DFT results

monoclinic Ta3Nb3C2N4 [#8], under biaxial strain of +1% in the (001) plane / PET-OMat-S (machine-learned potential) / elastic strain energy: 3.759 meV atom⁻¹ / avg. in-plane stress (+ = tension): 5.399 GPa
La2TaSbO8 [Cm], -1% biaxial strain in the (010) plane / r²SCAN (remark: doubtful: it includes the strain energy of another functional's geometry) / elastic strain energy: 3.792 meV atom⁻¹
tetragonal RuFe2Pt [#123], -0.8% strain applied along the [110] axis / PET-OMat-S (machine-learned potential) / elastic strain energy: 0.630 meV atom⁻¹ / uniaxial stress (+ tensile, − compressive): -1.909 GPa
cubic Ti2C, under biaxial strain of -0.8% in the (110) plane / PET-MAD-S 1.6 (machine-learned potential) / elastic strain energy: 1.631 meV atom⁻¹ / avg. in-plane stress (+ = tension): -2.494 GPa
tetragonal CaFCl [#129], under biaxial strain of -1.5% in the (001) plane / LDA / elastic strain energy: 2.322 meV atom⁻¹ / avg. in-plane stress (+ = tension): -1.581 GPa
cubic ordered Ti0.5Hf0.5O2 [#216], under biaxial strain of -0.5% in the (001) plane / GGA-PBEsol / elastic strain energy: 0.242 meV atom⁻¹ / avg. in-plane stress (+ = tension): -0.290 GPa
orthorhombic Ga6P5As [#25], under biaxial strain of +1.6% in the (100) plane, other dimensions fixed / GGA-PBE / elastic strain energy: 5.601 meV atom⁻¹ / avg. in-plane stress (+ = tension): 2.734 GPa
trigonal ordered Ge0.25Si0.75 [#156], under biaxial strain of +2% in the (10-10) plane / LDA / elastic strain energy: 10.13 meV atom⁻¹ / avg. in-plane stress (+ = tension): 3.877 GPa
orthorhombic TiTaSi4 [#22], under biaxial strain of -2% in the (010) plane / PET-OMat-S (machine-learned potential) / elastic strain energy: 16.29 meV atom⁻¹ / avg. in-plane stress (+ = tension): -9.378 GPa
orthorhombic IrPtSi2 [#26], sheared by +5.4% between the [010] and [100] axes / PET-MAD-S 1.6 (machine-learned potential) / elastic strain energy: 16.66 meV atom⁻¹ / τ: 6.680 GPa
cubic YPtBi [#216], +1.6% strain applied along the [001] axis / LDA / elastic strain energy: 2.321 meV atom⁻¹ / uniaxial stress (+ tensile, − compressive): 1.926 GPa
monoclinic Bi2Sb2S3Te3 [#8], under biaxial strain of -2% in the (010) plane / MACE-MPA-0+D3(BJ) (machine-learned potential) / elastic strain energy: 4.444 meV atom⁻¹ / avg. in-plane stress (+ = tension): -1.291 GPa
AlGa3O6 [R3], -2% biaxial strain in the (0001) plane / GFN1-xTB (tight binding) / elastic strain energy: 8.083 meV atom⁻¹ / avg. in-plane stress (+ = tension): -6.460 GPa
orthorhombic ZrGe2SiO8 [#65], under biaxial strain of +1.6% in the (001) plane / GGA-PBE / elastic strain energy: 4.918 meV atom⁻¹ / avg. in-plane stress (+ = tension): 4.904 GPa
trigonal HfTi3AlN3 [#164], +0.5% strain applied along the [0001] axis / CHGNet 0.3.0 (machine-learned potential) / elastic strain energy: 0.106 meV atom⁻¹ / uniaxial stress (+ tensile, − compressive): 0.570 GPa
monoclinic NiAuSn6Bi2 [#5], under biaxial strain of -2.25% in the (010) plane / GGA-PBEsol (remark: doubtful) / elastic strain energy: 9.675 meV atom⁻¹
tetragonal Hf4SnGeSi2O16 [#115], +0.8% strain applied along the [001] axis / GGA-PBEsol / elastic strain energy: 0.689 meV atom⁻¹ / uniaxial stress (+ tensile, − compressive): 2.534 GPa
rhombohedral Mg2SnGeO6 [#146], under biaxial strain of +2% in the (11-20) plane, other dimensions fixed / MACE-MPA-0 (machine-learned potential) / elastic strain energy: 10.29 meV atom⁻¹ / avg. in-plane stress (+ = tension): 7.345 GPa
monoclinic CoGe, under biaxial strain of +4.5% in the (001) plane / PET-MAD-S 1.6 (machine-learned potential) / elastic strain energy: 42.29 meV atom⁻¹ / avg. in-plane stress (+ = tension): 10.64 GPa
NiO, sheet, uniaxial strain of -1.2% in the sheet plane, transverse to the shortest primitive vector / PET-OMat-S (machine-learned potential) / elastic strain energy: 0.768 meV atom⁻¹ / uniaxial stress (tension positive): -0.569 N/m
monoclinic HfTiNb2N4 [#10], under biaxial strain of +1.5% in the (001) plane, other dimensions fixed / PET-MAD-S 1.6 (machine-learned potential) / elastic strain energy: 7.793 meV atom⁻¹ / avg. in-plane stress (+ = tension): 7.518 GPa
cubic SrF2, under biaxial strain of +1.2% in the (110) plane / AM05 / elastic strain energy: 1.652 meV atom⁻¹ / avg. in-plane stress (+ = tension): 1.369 GPa
ScSbO4 [Cmmm], +5.4% shear strain between [001] and [010] / PET-OMat-S (machine-learned potential) / elastic strain energy: 8.102 meV atom⁻¹ / τ: 3.866 GPa
tetragonal Ti2Ag [#139], under biaxial strain of +2% in the (001) plane, other dimensions fixed / EAM (force field) / elastic strain energy: 8.870 meV atom⁻¹ / avg. in-plane stress (+ = tension): 3.761 GPa